Computed values

(1 1 0)-oriented HgCu2SiTe3Se surface (Cm), terminated by a half-occupied layer of Hg over Te, Cu and Te, from the bulk band edges | r²SCAN+rVV10 | valence band maximum below the vacuum level 4.65 eV
(0 0 1)-oriented CaP4O11 surface (P21/c), terminated by a half-occupied layer of O over a half-occupied layer of O and 2 O, from the bulk band edges | DFT (r2SCAN) | valence band maximum below the vacuum level 8.91 eV
(0 0 1)-oriented AgBSe2 surface (P-1), terminated by Se over Se and B, from the bulk band edges | r²SCAN+rVV10 | valence band maximum below the vacuum level 5.46 eV
(1 0 1)-oriented C10H8Cl2N2OPb surface (C2), terminated by H over H and HCl, from the bulk band edges | hybrid DFT (HSE06) | valence band maximum below the vacuum level 6.15 eV
(1 0 0)-oriented Bi2TlCl7 surface (P-1), terminated by Cl over Tl (out of TlCl) and Cl, from the bulk band edges | r²SCAN+rVV10 | valence band maximum below the vacuum level 7.43 eV
(0 1 0)-oriented columbite-type magnesium metavanadate surface, terminated by 2 O over 2 O, 2 O and MgV2, from the bulk band edges | hybrid DFT (HSE06) | valence band maximum below the vacuum level 9.20 eV
(0 0 1)-oriented orthorhombic cesium perrhenate surface, terminated by 2 O over Cs, from the bulk band edges | hybrid DFT (HSE06) | valence band maximum below the vacuum level 8.21 eV
(0 1 1)-oriented VBiCaO5 surface (Pbca), terminated by O over O, CaV, O, O and BiO2, from the bulk band edges | hybrid DFT (HSE06) | valence band maximum below the vacuum level 7.35 eV
Ba2ZnSi2O7 (C2/c), (001) surface, ending in half a plane of ZnO over O, from the bulk band edges | DFT (r2SCAN) | valence band maximum below the vacuum level 6.94 eV
(1 1 0)-oriented MnCuSbO6 surface (P42nm), terminated by 3 O over Cu2Mn2Sb2O6, from the bulk band edges | r²SCAN+U | valence band maximum below the vacuum level 7.38 eV
SnGeO4 (Cmmm), (110) surface, ending in O over Sn, from the bulk band edges | hybrid DFT (HSE06) | valence band maximum below the vacuum level 9.43 eV
(0 0 1)-oriented matlockite-type samarium oxychloride surface, terminated by Cl over Sm, from the bulk band edges | hybrid DFT (HSE06) (remark: 4f levels left out) | valence band maximum below the vacuum level 8.26 eV
Ca2Sb2O2Se3 (C2/m), (100) surface, ending in half a plane of Se over Ca, from the bulk band edges | hybrid DFT (HSE06) | valence band maximum below the vacuum level 4.23 eV
(01-18)-oriented GaCdSbSe surface (R3m), terminated by CdGaSb over Se, from the bulk band edges | r²SCAN+rVV10 | valence band maximum below the vacuum level 4.95 eV
SeO2 (P212121), (001) surface, ending in O over Se, from the bulk band edges | r²SCAN+rVV10 | valence band maximum below the vacuum level 8.25 eV
tuite (tricalcium phosphate), (0001) surface plane, terminated by Ca over 3 O, from the bulk band edges | DFT (r2SCAN) | valence band maximum below the vacuum level 4.84 eV